formula  space group  functional  K0 [GPa]
ZnSc2O4  Fd-3m  DFT (PBE)  148
MgHg3S4  P3m1  r2SCAN+D4  60
Al6As4SbP  Cm  PET-OMat-S (machine-learned potential)  65
Pb2Sn4Se3Te3  P2/m  SevenNet-0 (machine-learned potential)  38